Simulation summary

| compound | symmetry | method | result |
|---|---|---|---|
| rhombohedral Ni₃Pd₂ | #166 | r2SCAN | shear modulus μ 78.7 GPa; Young's modulus 207 GPa; Poisson's coefficient ν 0.32; crystal density 10.2 g cm⁻³; B 187 GPa; elastic anisotropy (universal index) 0.85 |
| hexagonal Mg₁₄ZrCu | #187 | r2SCAN | V/N 21.5 Å3/atom |
| monoclinic Y₆P₂Te₃Se | #12 | HSE06 | calculated electronic band gap 0.00 eV |
| hexagonal Tl₃LaTe₂O₉ | #194 | r2SCAN | lanthanum electric field gradient (V_zz) 2.66 ×10²¹ V/m²; quadrupole asymmetry parameter for lanthanum 0.00; La NQCC (absolute value) 13.2 MHz; highest nuclear quadrupole resonance frequency of lanthanum 2.83 MHz; tellurium electric field gradient (V_zz) 2.78 ×10²¹ V/m²; quadrupole asymmetry parameter for tellurium 0.00 |